a free-standing (111) film of 5 cation layers cut from monoclinic (P21/c) HfO2, with 1 HF taken up on each face per 49 Å² cell
functional: one-shot HSE06 on r2SCAN+rVV10 orbitals and geometries
remark: not checked against measurements; sensitive to the arrangement of H; the k-mesh can miss a band edge
ionisation energy (mean of both faces): 8.39 eV
electron affinity (mean of both faces): 2.52 eV
computed band gap (counting any surface states): 5.87 eV

YCo2B2 in I4/mmm
functional: r2SCAN+SOC
remark: not checked against measurements
Fermi surface area summed over both spins: 21.3 Å⁻²
mean Fermi velocity: 5.50 ×10⁵ m/s
density of states at the Fermi level: 0.294 states/(eV atom)

a free-standing (001) film of 8 cation layers cut from polar orthorhombic (Pca21) Hf0.5Zr0.5O2, polar axis c, Hf and Zr in alternate planes, with 2 H2O taken up on each face and 1 × (H⁺ taken off on the positive face and H⁺ added on the negative face) per 26 Å² cell
functional: one-shot HSE06 on r2SCAN+rVV10 orbitals and geometries
remark: not checked against measurements
surface energy (mean of both faces, relative to the crystal and free H2O at 0 K): -0.10 J/m²
energy relative to the bulk monoclinic (P21/c) phase and free H2O at 0 K: 46.2 meV per cation
energy of the crystal that it was cut from relative to the bulk monoclinic (P21/c) phase: 66.7 meV per cation

Mo at the Ru/TiN coincidence phase boundary, (0001) plane of Ru against the N-terminated (111) plane of TiN, interfacial solute density of one atom per 1.01 nm², 16:13 surface cells in coincidence at 13.9°, TiN side strained by 0.3% and 0.3%
functional: r2SCAN
remark: not checked against measurements; an idealized interface, with no sites tried inside the TiN
segregation energy from a substitutional site in bulk Ru (negative if bound) (most stable site): -1.00 eV

amorphous InGaO_x (In/Ga = 3/1), O atom (bonded to 4 In; 3.10 Å from the defect) at interstitial H (charge -1; as H on metal; nearest metals Ga at 1.5 Å, Ga at 3.0 Å, In at 3.0 Å, Ga at 3.1 Å and Ga at 3.2 Å)
functional: r2SCAN
remark: not checked against measurements; a learned potential made the glass; usually not the lowest form at this charge; without the cell's charged background, about 0.2 eV higher per unit of positive charge; with the core hole its sign may differ
initial-state O 1s binding-energy shift (relative to its element's mean in the defect-free film): 0.39 eV
initial-state O 1s binding-energy shift (relative to the same atom without the defect): 0.02 eV

otherwise H-covered Si(110), reaction SiH2Cl2(g) → SiH2Cl* + Cl* (dissociative adsorption; SiH2Cl goes to the Ge atom and Cl to the Si atom) at two bonded surface atoms (bare Si and bare Ge), 1.25 nm² cell
functional: transition-state theory on rev-vdW-DF2//r2SCAN+rVV10
remark: r2SCAN+rVV10 missed its lab check on barriers
log10 of the rate constant of crossing the barrier in s⁻¹ (from the adsorbed state, 800 °C): 10.5
log10 of the rate constant of crossing the barrier in s⁻¹ (from the adsorbed state, 1000 °C): 10.6

beta-Si3N4 in P63/m, As on N's site, on the N site with 3 Si neighbours at a mean 1.73 Å, net spin 0 μB at charge +2 and 1 μB at charge +1
functional: DD-r2SCAN
remark: one charge is never the lowest (negative U); such barriers missed their lab check, and real ones can be far lower
Marcus capture barrier (electron capture at charge +2): 1.55 eV

the reaction AlClF2* → AlF2* + Cl* on Al/Ni-terminated NiAl(110)
functional: RPBE//rev-vdW-DF2
remark: the saddle has no imaginary mode on a rigid slab
activation barrier from the adsorbed reactant: 0.67 eV
energy of the transition state relative to the gas-phase reactant: -0.48 eV

vapor-phase conversion of RhCl(CO) into Rh(SiH$_3$)$_2$Cl(CO) via Si$_2$H$_6$ oxidative addition
functional: r2SCAN-D4 on a saddle from the learned potential OrbMol-v2
remark: not checked against measurements; DFT didn't confirm this saddle
transition-state electronic energy relative to the separated reactants (triplet path, step 2 of 2): -72.0 kJ/mol

low-density amorphous InGaZnO$_4$ (5.53 g/cm³), In atom (bonded to 5 O; 3.77 Å from the defect) at interstitial H (charge -1; as a hydroxyl; nearest metals Zn at 2.3 Å, In at 2.5 Å, In at 2.6 Å, In at 3.0 Å and Ga at 3.5 Å)
functional: HSE06 on r2SCAN geometries
remark: such values missed their lab check, which had only other elements; a learned potential made the glass; metals trap two of the electrons, and in HSE06 such forms are almost never as stable as charge +1; includes a lasting rearrangement of the glass
quadrupole coupling C_Q of ¹¹⁵In: 340 MHz

dissociative ionization of gaseous GaClBr$_2$ into GaClBr + Br⁺ + 2 e⁻ by electron impact
functional: PBE0-D3(BJ)//ωB97X-D3(BJ)
remark: not checked against measurements
thermochemical threshold energy at 0 K: 15.23 eV

reaction H$_2$* + Br* → HBr* + H* on Mo(321)
functional: r2SCAN+rVV10//rev-vdW-DF2
remark: not checked against measurements
reaction energy (each species adsorbed separately): 1.77 eV

SiOCH, modeled as methylated amorphous SiO$_2$ with 2.8 Si-CH$_3$ and 1.4 OH per nm², reaction C5H9O2* + H2 → tBuCOOH + H* at a full inhibitor layer of pivalic acid (bound by tBuCOOH + OH* → C5H9O2* + H2O; 0.7 per nm²), 1.45 nm² periodic slab model
functional: r2SCAN+rVV10
remark: one patch of a glass that a learned potential made; the slab may have a lower form
Bader charge of the reacting Si atom at the transition state: 3.30 e

polar orthorhombic (Pca21) Hf0.5Zr0.5O2 with Y on 6.25% of the cation sites, Ti on 3.12% of the cation sites and compensating vacancies on 1.56% of the O sites, stress-free, one quasi-random Zr15Hf14Y2TiO63 cell
functional: PBEsol
remark: not checked against measurements
mean optical permittivity: 5.30

C in Fd-3m, Se on C's site, neutral, 1e20 defects/cm³
functional: HSE06 (partly with r2SCAN force constants) + T-matrix and Boltzmann transport
remark: the same calculation in r2SCAN missed its lab check; from a small supercell, whose images affect the defect strongly; rough, as an atom is too loosely held to be harmonic; rough, as it relaxed to another structure than r2SCAN's; that move may be an artifact of one k-point; rough, as its distortion may be an artifact of one k-point
mean phonon-defect scattering rate from the mass change alone (4 THz): 1.8 ns⁻¹
mean phonon-defect scattering rate from the mass change alone (6 THz): 16 ns⁻¹
mean phonon-defect scattering rate from the mass change alone (8 THz): 170 ns⁻¹
mean phonon-defect scattering rate from the mass change alone (12 THz): 210 ns⁻¹
mean phonon-defect scattering rate from the mass change alone (16 THz): 74 ns⁻¹
mean phonon-defect scattering rate from the mass change alone (24 THz): 75 ns⁻¹

isolated Cu adatom on Cu(111) with 0.25 ML N
functional: r2SCAN+rVV10
remark: not checked against measurements; the added element's arrangement is assumed
hopping diffusion barrier in the easiest direction: 0.890 eV

single N_Si defect in the first atomic layer of TiSi(210) (Si/Ti termination), axes b < c < a
functional: BEEF-vdW on rescaled rev-vdW-DF2 geometries
remark: the same calculation in rev-vdW-DF2 missed its lab check on pure metals
substitution energy (N taken from gaseous NH3 minus 3/2 H2, Si returned to solid Si): 0.76 eV
segregation energy (from the like site 5.0 Å deep, negative if this site is favored): -0.85 eV

*CH$_3$C(CH$_3$)O → *CH$_3$C(CH$_2$)O + *H on the N/Ti-terminated TiN(100) facet
functional: RPBE//rev-vdW-DF2
remark: not checked against measurements
reaction energy (each species adsorbed separately): 0.07 eV

clean (111) surface of platinum, reaction SiMe3(NMe2) → C5H14NSi* + H* (by C-H scission; SiMe3(NMe2) = (dimethylamino)trimethylsilane), 1.07 nm² periodic slab model
functional: r2SCAN+rVV10
remark: its electronic state is in doubt
Bader charge of the reacting Pt atom at the transition state: 0.04 e
Bader charge of the reacting C atom at the transition state: -0.87 e
Bader charge of the reacting H atom at the transition state: 0.12 e

reaction CN* → C* + N* on Hf/N-terminated HfN(100)
functional: rev-vdW-DF2
remark: the program warned about an electronic state; a much lower path may exist
C-N distance in the transition state (breaking bond): 2.58 Å
magnitude of the transition state's imaginary frequency (rigid slab): 291 cm-1
net Bader charge on the adsorbate in the transition state: -1.55 e
zero-point correction to the forward barrier: -0.04 eV

hydroxylated wurtzite ZnO(0001) (5.6 bridging OH/nm²), O atom (in C5H7O2; bonded to C, and to Zn of the surface; one of 2 alike) of reacted acetylacetone (enol) (split into C5H7O2 (on Zn) and H (on O)), adsorbate coverage of 0.92 per nm²
functional: r2SCAN+rVV10
remark: the slab has an unscreened polarization field; other products may be lower
bond length O-C: 1.26 Å
bond length O-Zn (to the surface): 2.01 Å
height above the adsorbate-free surface's top heavy atom: 0.6 Å

clean hexagonal La$_2$O$_3$(0001), surface O atom (bonded to 3 La, and to Hf of the adsorbate; 0.5 Å above the adsorbate-free surface's top heavy atom) beside the adsorbed product of the step Hf(NMe2)4 → Hf(NMe2)3* + NMe2*, adsorbate coverage of 0.83 per nm²
functional: r2SCAN+rVV10
remark: the product may have lower forms
shortest bond length O-La: 2.37 Å
longest bond length O-La: 2.50 Å
bond length O-Hf (to the adsorbate): 2.19 Å

cyclo[CH(SiI$_3$)CHCHCHCH](ads) → Cp(ads) + SiI$_3$(ads) on the Si-terminated (111) surface of C54-TiSi$_2$
functional: harmonic transition-state theory on RPBE//rev-vdW-DF2
remark: the surface itself rearranges; a lower path, on which other bonds change too, may exist
log10 of the backward rate constant in s⁻¹ (300 °C, per site at unit coverages): -0.8

C_N at the 180° (21-30) domain wall in wurtzite AlN, IDB* with kinks every 2½ cells, wall stepping by motion of these kinks, -2% biaxial strain perpendicular to the polar axis, charge state -1, one defect per 81 Å² of wall area
functional: r2SCAN on r2SCAN+rVV10 geometries
remark: not checked against measurements; uncorrected for its images' field, which can attract the wall
barrier for the wall to step through the defect (easier direction): 1.110 eV
barrier for the wall to step through the defect (harder direction): 1.112 eV
highest overall climb for the wall to pass the defect (easier direction): 1.376 eV
highest overall climb for the wall to pass the defect (harder direction): 1.391 eV